First-principles data

At the r2SCAN+rVV10 level, PS₃Se [P2₁/c, monoclinic] shows a ΔE_f of -0.09 eV atom⁻¹.
According to r2SCAN meta-GGA, Au₄CaY₃ [R3̄m, rhombohedral] has a ΔE_f of -0.90 eV atom⁻¹.